When an O atom (bonded to 3 In; 2.64 Å from the defect) at an O vacancy holding one H (charge +1; as H on metal; the missing O was bonded to 1 In and 2 Ga; nearest metals Ga at 1.8 Å, In at 2.3 Å, Ga at 2.7 Å, In at 3.6 Å and In at 3.6 Å) in amorphous indium gallium zinc oxide with an atomic ratio of In:Ga:Zn = 4:1:1 is calculated with LAK on r2SCAN geometries (remark: such values missed their lab check; a learned potential made the glass), the quadrupole coupling C_Q of ¹⁷O is 4.99 MHz.
When a peroxo species hosting self-trapped holes (charge state +2) in the amorphous phase of Ga2O3 (within a few Å of an O site at EV, initial d(O–Ga) = 1.78, 1.92, 1.94 Å) is calculated with hybrid DFT (HSE06) (remark: a learned potential made the glass; not checked against measurements, and a related check on crystals missed; one site in one model), the transition level below conduction band (+2/0) is 2.23 eV and the transition level above valence band (+2/0) is 1.34 eV.